Computed values

Zn4GaAl5S12 (010) surface (P1)
functional: DFT (r2SCAN)
surface energy per unit area: 0.51 J/m2

Ru3Ir (Pm-3m)
functional: DFT (r2SCAN)
net magnetization: 0.00 μB/atom

Sc3Ti3C4 (P-3m1)
functional: DFT (r2SCAN)
crystallographic density Dx: 3.92 g/cm3
formation energy with respect to competing phases: 51 meV per atom
cohesive energy per atom: 6.41 eV per atom
density of states at the Fermi level: 0.41 per eV per atom

Y3SbO7 (Cmcm)
functional: DFT (r2SCAN)
ΔEf: -3.25 eV per atom

Ba4Sc3O8 (I4/mmm)
functional: DFT (r2SCAN)
G-modulus: 55 GPa
tensile modulus: 139 GPa

hafnium titanate (012) surface (P21212)
functional: DFT (r2SCAN)
remark: with the H2O split
H2O adsorption energy at a metal or metalloid cation site: -1.53 eV
adsorption energy difference (CO minus H2O) at a metal or metalloid cation site: 0.91 eV

Ga32As8P23N (110) surface (I222)
functional: DFT (r2SCAN)
surface energy per unit area: 0.84 J/m2

orthorhombic CaHfO3 (Pnma)
functional: hybrid DFT (HSE06)
ΔEf: -3.46 eV per atom
measured: formation enthalpy = -433 kcal/mol, or -3.755 eV/atom (298 K)

Li2W5S12 (P2), neutral vacant tungsten site (Va_W)
functional: r2SCAN+rVV10
net magnetic moment of the vacancy supercell relative to the pristine supercell: 0.00 Bohr magnetons

Ca16Sn15WO48 (R3)
functional: B3LYP
remark: the magnetic order is undecided
net magnetization: 0.03 μB/atom

Er3RhB4 (Pmmm)
functional: DFT (r2SCAN)
volume per atom: 13.6 Å³ per atom

NiZn2 (Pnma)
functional: DFT (r2SCAN)
G-modulus: 36 GPa
tensile modulus: 100 GPa